DFT results

compound  symmetry  case  theory  remark  result
Mg$_{4}$Pd$_{9}$AuP$_{4}$  Cmmm  middle pair  r2SCAN meta-GGA  doubtful  pair binding energy (negative = bound) -0.010 eV
scheelite-type yttrium vanadate  -  Au dopant on a vanadium site, 1 in 4  DFT (PBEsol)  -  ΔE$_{sub}$ 11.92 eV
Ti$_{2}$NbAl$_{3}$  P-3m1  Ta dopant on a Nb site, 1 in 6  DFT-LDA  -  density of states within about 0.4 eV of the Fermi energy 0.706 states/eV per atom
huntite-type TbAl$_{3}$B$_{4}$O$_{12}$  -  Cl dopant on an O site (site 1 of 3), 1 in 24  r2SCAN meta-GGA  -  net spin magnetization integrated over the cell 11 μB; max. atomic spin moment m$_{s}$ 5.370 μB
Ruddlesden–Popper Sr$_{3}$V$_{2}$O$_{7}$  -  Br dopant on an O site (site 2 of 3), 1 in 28  DFT (PBEsol)  -  density of states within about 0.4 eV of the Fermi energy 0.309 states/eV per atom; net spin magnetization integrated over the cell 0.084 μB
MnPbTeO$_{6}$  P312  (11-20) surface plane, 7.7 Å film  DFT (PBEsol)  not the ground state  surface formation energy 1.07 J/m^2
CdO  P3m1  Al substituting for Cd (site 2 of 6), 1 in 24  r2SCAN+D3(BJ)  doubtful  net spin magnetization integrated over the cell 0.496 μB; max. atomic spin moment m$_{s}$ 0.013 μB
Sr2LaNbN4  Pmn21  neutral Nb vacancy, 32-atom cell  LAK  doubtful  calculated widest band gap in the vicinity of the Fermi level 0.825 eV
Cu$_{2}$HgIn$_{2}$S$_{5}$  Cm  (010) surface plane, 3.9 Å film  HISS  -  E$_{vac}$ − E$_{CBM}$ 3.73 eV
Pd$_{2}$Au$_{3}$Sn$_{2}$  C2/m  (110) surface plane, 9.8 Å film  vdW-DF3-opt2  -  workfunction 4.72 eV
CdHg6SeTe2S4  Cm  -  HSE06 hybrid DFT  -  volume 28.8 A^3/atom
Ge$_{4}$S$_{2}$SeTe  R3m  -  PET-OMat-S (machine-learned potential)  -  elastic constant C$_{44}$ 25.96 GPa; Poisson's ratio (Hill) 0.266; longitudinal sound speed in the polycrystalline material 3.472 km s⁻¹; isotropic aggregate V$_{S}$ 1.960 km s⁻¹; Debye temperature (elastic) 226.2 K
Rh$_{2}$WO$_{6}$  P4$_{2}$/mnm  Cr dopant on a W site, 1 in 4  r2SCAN meta-GGA  -  ΔE$_{sub}$ 1.58 eV
rock-salt magnesium selenide  -  Bi dopant on a Se site, 1 in 27  HSE12  -  net spin magnetization integrated over the cell 1 μB; max. atomic spin moment m$_{s}$ 0.329 μB
Mg$_{3}$CrPt$_{12}$  P4/mmm  -  DFT (PBEsol)  -  a 3.892 Å; unit-cell parameter c 15.60 Å
KHoS2  R-3m  -  DFT (PBEsol)  not the ground state  calculated bandgap energy 0.27 eV